Computed values

Ir3B (space group R-3c), (10-11) surface
functional: r2SCAN meta-GGA
work function: 5.32 eV

Ca2Ru3Ir2B4 (space group Fmmm), (010) surface
functional: r2SCAN meta-GGA
work function: 2.27 eV

CrCoAl2 (space group P4/mmm), (101) surface
functional: r2SCAN meta-GGA
work function: 4.12 eV

Li2Pd2H (space group Cmce), (001) surface
functional: DFT (PBEsol)
work function: 4.15 eV

Cr3TeSe2 (space group Cmcm), (010) surface
functional: r²SCAN+rVV10
work function: 4.76 eV

WOs (space group Pmma), (001) surface
functional: r2SCAN meta-GGA
work function: 4.89 eV

Ti6Mo2Ge (space group R-3), (2-1-13) surface
functional: r2SCAN meta-GGA
work function: 3.96 eV

AlNb2N3 (space group P63/mmc), (10-10) surface
functional: r2SCAN meta-GGA
work function: 3.70 eV

Co2Rh (space group Pnma), (013) surface
functional: r2SCAN meta-GGA
work function: 4.84 eV

Mn2SiN3 (space group Cmc21), (100) surface
functional: r2SCAN meta-GGA
work function: 3.77 eV

V6InSn (space group Amm2), (010) surface
functional: r2SCAN meta-GGA
work function: 3.89 eV

Nb2Fe (space group I4/mmm), (213) surface
functional: DFT (PBEsol)
work function: 3.90 eV

FeIr3 (space group I4/mmm), (111) surface
functional: r2SCAN meta-GGA
work function: 4.92 eV

vanadium arsenide (space group P63/mmc), (110) surface
functional: r²SCAN+rVV10
work function: 5.08 eV

Fe2CoSb3 (space group P63/mmc), (10-10) surface
functional: r2SCAN meta-GGA
work function: 4.66 eV

NiAs-type MnSb (space group P63/mmc), (21-30) surface
functional: r2SCAN meta-GGA
work function: 4.47 eV